Calculated properties

clean Cu(111), ordered monolayer of the sulfonic acid C6H6O3S (R-SO3H → RSO3* + ½ H2, R = phenyl)
functional: r2SCAN+rVV10 on rev-vdW-DF2 geometries
remark: not checked against measurements; a small difference, which magnifies errors
grafting energy per additional molecule between grafting densities of 3.64 and 4.55 nm⁻² (negative = favourable): -2.4 eV
grafting energy per additional molecule between grafting densities of 4.55 and 5.21 nm⁻² (negative = favourable): 2.2 eV

bare (001) surface of the monoclinic polymorph of HfO$_{2}$, ordered monolayer of the carboxylic acid C19H38O2 (R-COOH → RCOO* + H*, R = octadecyl, H* on a surface anion)
functional: optB88-vdW on rev-vdW-DF2 geometries
remark: not checked against measurements; a small difference, which magnifies errors; at one density or more, includes a rearrangement of the surface
grafting energy per additional molecule between grafting densities of 2.53 and 3.79 nm⁻² (negative = favourable): -4.5 eV

clean TiN(100), inhibitor layer of pyridine (bound by pyridine → C5H4N* + ½ H2), surface cell area 1.78 nm²
functional: rev-vdW-DF2//r2SCAN+rVV10
remark: r2SCAN+rVV10 missed its lab check on layers' densities and losses; its electronic state is in doubt
reaction energy per newly adsorbed molecule as the surface density rises from 0 to 0.6 molecules/nm²: -0.61 eV
reaction energy per newly adsorbed molecule as the surface density rises from 0.6 to 1.1 molecules/nm²: -0.69 eV
reaction energy per newly adsorbed molecule as the surface density rises from 1.1 to 1.7 molecules/nm²: -0.64 eV
reaction energy per newly adsorbed molecule as the surface density rises from 1.7 to 2.2 molecules/nm²: -0.69 eV
reaction energy per newly adsorbed molecule as the surface density rises from 2.2 to 2.8 molecules/nm²: -0.64 eV
reaction energy per newly adsorbed molecule as the surface density rises from 2.8 to 3.4 molecules/nm²: -0.66 eV

α-quartz SiO2(0001) with 9.7 geminal silanols per nm², ordered monolayer of the silanetriol C4H12O3Si (O-H* + R-Si(OH)3 → O-Si(OH)2R* + H2O, R = butyl)
functional: BEEF-vdW on rev-vdW-DF2 geometries
remark: not checked against measurements; the silanes aren't cross-linked; a small difference, which magnifies errors; at one density or more, includes a rearrangement of the surface
grafting energy per additional molecule between grafting densities of 3.25 and 4.87 nm⁻² (negative = favourable): -0.4 eV

clean Mo(110), ordered monolayer of the alkyne C20H38 (R-C≡CH → RCC* + ½ H2, R = octadecyl)
functional: BEEF-vdW on rev-vdW-DF2 geometries
remark: not checked against measurements; a small difference, which magnifies errors
grafting energy per additional molecule between grafting densities of 3.58 and 4.09 nm⁻² (negative = favourable): -4.2 eV
grafting energy per additional molecule between grafting densities of 4.09 and 4.77 nm⁻² (negative = favourable): -3.5 eV

amorphous Al$_{2}$O$_{3}$ surface bearing 7.2 OH groups per nm², inhibitor layer of (dimethylamino)trimethylsilane (bound by SiMe3(NMe2) + H* → SiC3H9* + C2H7N), surface cell area 1.11 nm²
functional: optB88-vdW//r2SCAN+rVV10
remark: r2SCAN+rVV10 missed its lab check on layers' densities and losses; one patch of a glass that a learned potential made; the slab has a lower form
reaction energy per newly adsorbed molecule as the surface density rises from 0 to 0.9 molecules/nm²: -1.13 eV
reaction energy per newly adsorbed molecule as the surface density rises from 0.9 to 1.8 molecules/nm²: -1.18 eV
reaction energy per newly adsorbed molecule as the surface density rises from 1.8 to 2.7 molecules/nm²: -1.04 eV
reaction energy per newly adsorbed molecule as the surface density rises from 2.7 to 3.6 molecules/nm²: -0.39 eV

bare W(110), inhibitor layer of methanesulfonic acid (bound by MeSO3H → CH3SO3* + ½ H2), 1.48 nm² cell
functional: optB88-vdW//r2SCAN+rVV10
remark: r2SCAN+rVV10 missed its lab check on layers' densities and losses
reaction energy per newly adsorbed molecule as the surface density rises from 4 to 4.7 molecules/nm²: -2.29 eV
reaction energy per newly adsorbed molecule as the surface density rises from 4.7 to 5.4 molecules/nm²: -1.82 eV
reaction energy per newly adsorbed molecule as the surface density rises from 5.4 to 6.1 molecules/nm²: -0.67 eV
reaction energy per newly adsorbed molecule as the surface density rises from 6.1 to 6.7 molecules/nm²: 1.41 eV

clean Ru(0001), ordered monolayer of the thiol C6H6S (R-SH → RS* + ½ H2, R = phenyl)
functional: r2SCAN+rVV10 on rev-vdW-DF2 geometries
remark: not checked against measurements; a small difference, which magnifies errors
grafting energy per additional molecule between grafting densities of 3.17 and 3.97 nm⁻² (negative = favourable): -1.3 eV
grafting energy per additional molecule between grafting densities of 3.97 and 4.54 nm⁻² (negative = favourable): -2.6 eV